Simulation summary

α-cristobalite SiO2(101) with 4.9 single silanols per nm², band of the O-H stretch of hydrogen-bonded OH bonded to Hf and Si (one mode per cell) at the reacting site after the step O-H* + HfBr4 → O-HfBr3* + HBr, 1.6 nm² cell
functional: r²SCAN+rVV10
remark: the product may have lower forms
average interatomic distance in the bonds that stretch: 0.979 Å
bond-projected interatomic force constant in Cartesian coordinates: 42.4 eV/Å²
H···O hydrogen bond distance: 2.11 Å

Si(100)-(2×1), with one OH and one H on each dimer, and every OH on the same side of the row, band of the Mo-O stretch of O bonded to Mo and Si (mixed with the Si-O stretch of O bonded to Mo and Si; motion of the slab's own bonds; one mode per cell) at the reacting site after the step O-H* + MoO2Cl2 → O-MoO2Cl* + HCl, 1.2 nm² cell
functional: r²SCAN+rVV10
remark: the product may have lower forms
average interatomic distance in the bonds that stretch: 1.862 Å
bond-projected interatomic force constant in Cartesian coordinates: 21.8 eV/Å²
assigned motion's contribution to the vibrational band: 35 %

(0001) surface of β-Si3N4 bearing 6.0 NH2 and 6.0 NH per square nanometer, band of the symmetric C-H stretch of CH3 bonded to Si (3 modes per cell) at the reacting site after the step N-H* + SiMe3Cl → N-SiMe3* + HCl, 1.5 nm² cell
functional: rev-vdW-DF2
remark: the product may have lower forms
average interatomic distance in the bonds that stretch: 1.104 Å

surface-hydroxylated α-Al2O3(0001) with bridge-bonded OH at an areal density of 15.3 nm⁻², band of the Al-O stretch of OH bonded to two Al (one mode per cell) at the reacting site after the step O-H* + MoF6 → O-MoF5* + HF, 1.4 nm² cell
functional: r²SCAN+rVV10
remark: the product may have lower forms
average interatomic distance in the bonds that stretch: 1.800 Å
bond-projected interatomic force constant in Cartesian coordinates: 12.0 eV/Å²

amorphous HfO2 surface with 6.7 fluorine atoms per square nanometer, band of the Hf-F stretch of F bonded to two Hf (mixed with the skeletal bend at Hf bonded to four F and three O; 2 modes per cell), 1.2 nm² cell
functional: DFT (PBEsol)
remark: one small patch, and a learned potential made the glass
average interatomic distance in the bonds that stretch: 2.061 Å